Simulation summary

bare Cu(111) surface, surface Cu atom (bonded to 9 Cu, and to S of the adsorbate; 0.1 Å above the adsorbate-free surface's top heavy atom; one of 4 alike) beside reacted Me2S2 (split into 2 × CH3S (on Cu)), adsorbed at a surface density of 1.14 × 10¹⁴ per cm² | r²SCAN ΔSCF on r²SCAN+rVV10 geometries (remark: its lab check passed, but had no case like this; other products may be lower) | BE(Cu 2p3/2) relative to the Fermi edge with single-line experimental calibration 932.77 eV | Cu 2p3/2 relative binding energy (substrate line set to zero) -0.03 eV | ΔBE_initial(Cu 2p3/2) vs. substrate peak 0.02 eV | screening component of the substrate-referenced copper 2p3/2 binding-energy shift -0.05 eV